Simulation summary

* amorphous HfO2 surface at a coverage of 6.7 OH per nm², surface Hf atom (bonded to 6 O, and to F of the adsorbate; 1.4 Å below the adsorbate-free surface's top heavy atom) beside intact adsorbed hexafluoroacetylacetone (enol), adsorption density 0.84 nm⁻²: HSE06 ΔSCF on r²SCAN+rVV10 geometries (remark: its lab check passed, but had no case like this; one small patch, and a learned potential made the glass; its calibration, in a metal, may not carry over; at best metastable, as a reacted form is lower; a bond of the surface opens; less sure for a transition metal in a compound) core-level Hf 4f7/2 binding energy (from the vacuum level of the adsorbate-free surface, calibrated to one measured line) 21.48 eV